DFT results

O interstitial in amorphous In-Ga-Zn-O (In:Ga:Zn = 4:1:1), at a site where it rests at charge 0 as a peroxide ion, with O bonded to Zn at 2.01 Å, In at 2.21 Å, In at 2.65 Å, and O bonded to In at 2.20 Å, In at 2.26 Å, Fermi level at the conduction band minimum, against ½O2; HSE06 (relaxed in HSE06) (remark: a learned potential made the glass; not checked against measurements, and a related check on crystals missed; one site in one model); formation energy (charge -2) -0.70 eV
amorphous oxide of Ga and Zn in the atomic ratio 1:2, Ga atom (bonded to 4 O at 1.80 to 1.88 Å) (the highest in coupling of 3 such), defect-free, quenched sample 4; r2SCAN with semicore states (remark: such values missed their lab check; a learned potential made the glass); quadrupole coupling C_Q of ⁷¹Ga 19.8 MHz
monoclinic ZrO2 in P21/c, #14, nitrogen atom occupying an oxygen lattice site complexed with a lanthanum atom occupying a zirconium lattice site (N_O–La_Zr), charge -1, spin 1/2, on the O site with 4 Zr at a mean 2.21 Å, about C1 symmetry, nucleus: N with 3 Zr at 2.19 to 2.28 Å and 1 La at 2.44 Å, part of the defect and with the most spin; r2SCAN on HSE06 geometries (remark: this charge is never the stable one; in a test radical the isotropic part was over 25% off the all-electron value); isotropic ¹⁴N hyperfine coupling a 41.0 MHz; axial ¹⁴N hyperfine coupling b (A∥ = a + 2b) 36.3 MHz
theta-Al2O3 in C2/m, #12, silicon atom occupying an aluminum lattice site (Si_Al), on the Al site with 4 O neighbours at a mean 1.77 Å, net spin 1 μB at charge 0 and 0 μB at charge -1; DD-r2SCAN (remark: one charge is never the lowest (negative U)); mass-weighted displacement ΔQ between the charge states (0/-1) 1.72 amu^½ Å; largest displacement of an atom between the charge states (0/-1) 0.15 Å
amorphous In-Ga-Zn oxide (In:Ga:Zn = 3:1:2), In atom (with a share of the trapped electrons; neighbours O at 2.03, 2.13, 2.13, 2.30 and 2.40 Å; nearest metal In at 2.90 Å; 2.17 Å from the defect) at an O vacancy (charge 0; the missing O was bonded to 4 In; nearest metals In at 2.0 Å, In at 2.1 Å, In at 2.2 Å, In at 2.6 Å and Ga at 3.5 Å); HSE06 on r2SCAN geometries (remark: such values missed their lab check, which had only other elements; a learned potential made the glass; includes a lasting rearrangement of the glass); quadrupole coupling C_Q of ¹¹⁵In 311 MHz; field-gradient asymmetry η 0.58
the reactant complex of the gas-phase abstraction Mo((CH3)3CN)2Cl2 + H → Mo(CH3C(CH2)(CH3)N)((CH3)3CN)Cl2 + H2, doublet; ωB97X-D3(BJ); C-H distance (bond that the reaction breaks) 1.10 Å; C-H Mayer bond order (bond that the reaction breaks) 0.97; H-H distance (bond that the reaction forms) 3.19 Å; H-H Mayer bond order (bond that the reaction forms) 0.00
hydrogenated amorphous silicon carbonitride (SiCN:H) with 39% H (modelled as Si36N22C28H54), one CO2 molecule, at one cell's bottleneck, in a ring of 14 Si, 8 C and 6 N atoms, centred 1.98 Å from the nearest atom of the undisturbed glass, closest contact O to H 2.27 Å; PBE0-D3(BJ) on r2SCAN+rVV10 geometries (remark: not checked against measurements; the glass is a bond-switching model; for the intact gas, which may also react with the glass); barrier to permeation (highest point of the easiest path through the glass, relative to the free gas) 0.22 eV; barrier to diffusion (highest point of the easiest path through the glass, relative to the lowest site) 0.65 eV
gas-phase dissociative electron attachment e⁻ + Sc(OH)(OEt)2 → Sc(OH)(OEt) + OEt⁻; r2SCAN-D4//ωB97X-D3(BJ) (remark: not checked against measurements); thermochemical threshold energy at 0 K 3.18 eV
Os in P63/mmc, #194, substitutional yttrium (Y_Os); PBEsol on r2SCAN geometries (remark: not checked against measurements); solution energy (against bulk Y) 2.11 eV
anatase TiO2 (101) (bulk I41/amd, free-standing slab, 6 cation layers), 2×1 cell, bare, doped with 1 Ca for Ti and 1 O vacancy per 39 Å² cell, dopants in the outermost cation layer; r2SCAN+rVV10 (remark: not checked against measurements); mean effective coordination number of Ca 4.0; mean bond length of Ca 2.209 Å; mean Bader charge of Ca 1.60 e; shortest distance from Ca to O vacancy 1.64 Å; mean change in the bond vectors far from the dopants 0.01 Å
a-Ta2O5 (4.7 OH/nm²), C atom (in C4H10Al; bonded to 2 H, C and Al; one of 2 alike) of the adsorbed product of the step O-H* + AlEt3 → O-AlEt2* + C2H6, coverage 0.79 per nm²; PBEsol ΔSCF on r2SCAN+rVV10 geometries (remark: not checked against measurements; one small patch, and a learned potential made the glass; the surface is metastable, as it has a lower form; the product may have lower forms); core-level C 1s binding-energy shift (relative to C bonded to 2 H, C and Al in gaseous AlEt3) -1.90 eV
amorphous In-Ga-Zn-O (In:Ga:Zn = 1:2:1), O atom (bonded to 3 In at 2.04 to 2.07 Å), defect-free, quenched sample 8; LAK on r2SCAN geometries (remark: such values missed their lab check; a learned potential made the glass); quadrupole coupling C_Q of ¹⁷O 3.45 MHz
AlN(0001), with three F for every four top Al atoms, O atom (bonded to Mo, and to Al of the surface; one of 2 alike) of intact adsorbed MoO2Cl2, coverage 1.00 per nm²; PBEsol ΔSCF on r2SCAN+rVV10 geometries (remark: its lab check passed, but had no case like this; the slab has an unscreened polarization field; the slab's own field lowers the top's lines by roughly 0.55 eV against the substrate's; a bond of the surface opens); core-level O 1s binding energy (from the vacuum level of the adsorbate-free surface, calibrated to one measured line) 538.65 eV
dried amorphous SiO2, with strained, exposed Si and 1.4 free OH per nm², reaction O-H* + AlMe3 → O-AlMe2* + CH4 (first ligand exchange), 1.45 nm² cell; HSE06-D3(BJ)//r2SCAN+rVV10 (remark: not checked against measurements; one patch of a glass that a learned potential made); adsorption energy before reaction (negative if bound) -1.07 eV; reaction energy (from the separated reactants to the separated products) -2.31 eV; reaction energy (from the separated reactants to the adsorbed products, before desorption) -2.41 eV; desorption energy of the gaseous product 0.11 eV
Al(CH3CH(CH2)CH3)2(dmap) adsorbed on Al-terminated NiAl(100), dmap: 1-dimethylamino-2-propoxide; r2SCAN+rVV10//rev-vdW-DF2 (remark: the same calculation in rev-vdW-DF2 missed its lab check on binding energies); harmonic free energy of adsorption at 10 Pa (200 °C) -1.23 eV; harmonic free energy of adsorption at 10 Pa (300 °C) -0.91 eV; harmonic free energy of adsorption at 10 Pa (400 °C) -0.59 eV
Si diffusion along the (20-21)[1-210] symmetric tilt grain boundary in hcp Ru; r2SCAN meta-GGA (remark: this method missed its lab check); activation energy including any defect formation (along [1-210]) 2.89 eV; activation energy including any defect formation (along [10-1-4]) 4.10 eV; activation energy in the easiest direction minus the bulk's -1.43 eV; activation energy in the easiest direction minus the bulk's, plus the segregation energy -2.09 eV